{"compound": "CsRhF₅", "space_group": "Imma, no. 74", "method": "r2SCAN", "nearest neighbours (Rh–F) [Å]": 1.89, "nearest neighbours (Cs–F) [Å]": 3.00}
{"compound": "Ir4PtAl5", "space_group": "P4/mmm", "method": "r2SCAN", "plasma frequency [eV]": 4.74, "rms Fermi velocity [×10⁵ m/s]": 8.38, "resistivity times mean free path [×10⁻¹⁶ Ω m²]": 21.4, "lowest plasma frequency [eV]": 4.27, "highest plasma frequency [eV]": 5.57, "resistivity times mean free path along best axis [×10⁻¹⁶ Ω m²]": 16.6}
{"compound": "Ba₂NbN₃", "space_group": "Cmce, no. 64", "method": "r2SCAN", "mean Bader charge (Ba) [e]": 1.42, "mean Bader charge (Nb) [e]": 2.19, "mean Bader charge (N) [e]": -1.68}
{"compound": "SrCa₂Ga", "space_group": "Pnma, no. 62", "method": "r2SCAN", "mean Bader charge (Sr) [e]": 1.10, "mean Bader charge (Ca) [e]": 1.04, "mean Bader charge (Ga) [e]": -3.18}
{"compound": "C15H12N4O4", "space_group": "P-1", "method": "HSE06", "calculated band gap [eV]": 3.44}
{"compound": "La4Ag3", "space_group": "I4/mmm", "method": "r2SCAN", "permittivity at 633 nm (ε1)": -6.6, "permittivity at 633 nm (ε2)": 19}
{"compound": "Cs₃AuSe₂", "space_group": "R3̄c, no. 167", "method": "r2SCAN+rVV10", "hole mass (in the ab plane) [m_e]": 2.4, "hole mass (along c) [m_e]": 2.6}
{"compound": "SrNbO₂N", "space_group": "Ima2, no. 46", "method": "r2SCAN", "quadrupole coupling size (Nb) [MHz]": 57.2, "highest NQR line (Nb) [MHz]": 9.54, "field gradient Vzz (N) [×10²¹ V/m²]": -3.08, "field gradient's asymmetry (N)": 0.25, "quadrupole coupling size (N) [MHz]": 1.52, "highest NQR line (N) [MHz]": 1.24}
{"compound": "Mg5Zn4Ga", "space_group": "P4/mmm", "method": "r2SCAN", "remark": "metallic, and in good metals electrons carry most of the heat", "bulk over shear modulus": 2.59, "longitudinal sound speed [km/s]": 4.48, "transverse sound speed [km/s]": 2.26, "mean sound speed [km/s]": 2.54, "Debye temperature [K]": 290, "minimum lattice thermal conductivity [W/(m K)]": 0.74}
{"compound": "LaMnInTe3", "space_group": "Pnma", "method": "HSE06", "calculated least direct gap [eV]": 1.70, "calculated band gap with spin-orbit coupling [eV]": 1.62}
{"compound": "CeBiSe2F2", "space_group": "R-3m", "method": "r2SCAN shifted to the HSE06 gap", "refractive index at 589 nm (across c)": 2.70, "refractive index at 589 nm (along c)": 2.77}
{"compound": "Pd₂ZnIn", "space_group": "Fm3̄m, no. 225", "method": "r2SCAN", "interband ε2 (0.5 eV)": 12, "interband ε2 (0.75 eV)": 3.3, "interband ε2 (1 eV)": 1.7, "interband ε2 (1.25 eV)": 1.1, "interband ε2 (1.5 eV)": 0.93, "interband ε2 (2 eV)": 2.5}
{"compound": "K₄CeAc₃O₈", "space_group": "R3̄m, no. 166", "method": "r2SCAN+U", "electron mass (in the ab plane) [m_e]": 0.45, "electron mass (along c) [m_e]": 0.47}
{"compound": "TlTaOI₄", "space_group": "C2, no. 5", "method": "r2SCAN+rVV10", "hole density of states mass [m_e]": 1.8, "effective density of valence states at 300 K [per cm³]": 6.1e+19, "distance to the next valence band [eV]": 0.05}
{"compound": "Rh₅B₂", "space_group": "C2/c, no. 15", "method": "r2SCAN", "states at the Fermi level per eV per atom of its element (Rh 4d)": 1.28, "states at the Fermi level per eV per atom of its element (B 2p)": 0.095}
{"compound": "Cs₂KBiCl₆", "space_group": "P2₁/c, no. 14", "method": "r2SCAN+rVV10", "electrons per atom (filled shells, Bi 6p)": 1.8, "electrons per atom (filled shells, Cl 3p)": 5.6, "band centre from the valence band top (filled shells, Cl 3p) [eV]": -1.35}
{"compound": "VRh₂Pt", "space_group": "Amm2, no. 38", "method": "r2SCAN", "states at the Fermi level per eV per atom of its element (V 3d)": 0.67, "states at the Fermi level per eV per atom of its element (Rh 4d)": 0.82, "states at the Fermi level per eV per atom of its element (Pt 5d)": 0.56}
{"compound": "C₁₉H₁₂INO", "space_group": "P2₁, no. 4", "method": "r2SCAN+rVV10", "mean Bader basin volume (C) [Å³]": 10.8, "mean Bader basin volume (H) [Å³]": 6.5, "mean Bader basin volume (O) [Å³]": 16.6, "mean Bader basin volume (N) [Å³]": 9.5, "mean Bader basin volume (I) [Å³]": 45.8}
{"compound": "Sc₅Si₂Se₂", "space_group": "Cmce, no. 64", "method": "r2SCAN", "electrons per atom (filled shells, Sc 3d)": 2.0, "band centre from the Fermi level (filled shells, Sc 3d) [eV]": -2.23, "electrons per atom (filled shells, Si 3p)": 3.3, "band centre from the Fermi level (filled shells, Si 3p) [eV]": -2.93, "electrons per atom (filled shells, Se 4p)": 4.7, "band centre from the Fermi level (filled shells, Se 4p) [eV]": -5.00}
{"compound": "IrCuZn", "space_group": "P3m1, no. 156", "method": "r2SCAN", "states at the Fermi level per eV per atom of its element (Ir 5d)": 1.18, "states at the Fermi level per eV per atom of its element (Cu 3d)": 0.14, "states at the Fermi level per eV per atom of its element (Zn 3d)": 0.014}
{"compound": "Tl₂SnAs₂Se₆", "space_group": "P3̄, no. 147", "method": "r2SCAN+rVV10", "mean Bader basin volume (Tl) [Å³]": 30.2, "mean Bader basin volume (Sn) [Å³]": 17.3, "mean Bader basin volume (As) [Å³]": 21.9, "mean Bader basin volume (Se) [Å³]": 31.6}
{"compound": "ordered Ba₀.₇₅Sr₀.₂₅F₂", "space_group": "I4/mmm, no. 139", "method": "r2SCAN", "mean Bader charge (Ba) [e]": 1.71, "mean Bader charge (Sr) [e]": 1.73, "mean Bader charge (F) [e]": -0.86}
{"compound": "ScMg₅In₆", "space_group": "Immm, no. 71", "method": "r2SCAN", "unscreened plasma energy of free electrons [eV]": 6.01, "least unscreened plasma energy over polarisations [eV]": 5.74, "lowest plasmon [eV]": 11.84, "plasmonic quality −ε1/ε2 at 633 nm": 0.74, "sunlight absorbed by an opaque piece [%]": 25, "daylight through a 10 nm film [%]": 16}
{"compound": "Hf3SiC2", "space_group": "P63/mmc", "method": "r2SCAN", "states at the Fermi level [per eV per atom]": 0.27}